Simulation summary

Cs$_2$PdP$_2$ in Cmcm | r2SCAN+rVV10 | energy of formation -0.43 eV/atom
Si10N13 in P-6 | HSE06 | computed band gap 5.30 eV; vs experiment: SiN1.3 (alloy, amorphous): optical gap 4.65 eV (film, LPCVD at 830 C, as-deposited, ellipsometry)
ScCl$_3$ in Immm | r2SCAN | static permittivity 11.3
Rb$_2$Li$_2$TiS$_4$ in C222 | the Bethe-Salpeter equation (on r2SCAN's bands) | binding energy of the lowest singlet exciton by the Bethe-Salpeter equation 1.350 eV | height of the first bright exciton above the lowest singlet 298 meV | total oscillator strength of the first bright exciton 0.30 per nm³ | best-polarised oscillator strength of the first bright exciton 0.9 per nm³ | height of the lowest singlet exciton above the lowest triplet 144.8 meV